{"formula": "CdH₆Sr₂", "sg": "P3̄m1", "xc": "WC", "mh* (harmonic average over directions) [m_0]": 0.363}
{"formula": "Cu₂La₂PbSn", "sg": "P6̄m2", "xc": "PBEsol", "average DOS within approximately ±0.2 eV of the Fermi level [states/eV per atom]": 0.301}
{"formula": "PdSe2F2", "sg": "P-1", "xc": "M06-HF", "calculated direct gap Eg,dir [eV]": 5.538}
{"formula": "ordered In₀.₅Ga₀.₅P₀.₅Sb₀.₅", "sg": "P3m1", "case": "on the lattice of InGaAsSb", "xc": "SCAN", "calculated energy band gap [eV]": 0.00}